{"formula": "tetragonal BaCu2O2 (112)/orthorhombic La4O4Se3 (100) heterojunction", "xc": "r²SCAN+rVV10 with HSE06 band edges", "valence band lineup (BaCu2O2 measured from La4O4Se3) [eV]": 0.149, "conduction band lineup (BaCu2O2 measured from La4O4Se3) [eV]": 0.504}
{"formula": "Al0.6Ta0.4O1.9/GaN stack", "xc": "r²SCAN", "remark": "a learned potential made the glass", "density of the dielectric [g cm⁻³]": 4.99, "gate dielectric optical permittivity ε_opt": 3.12}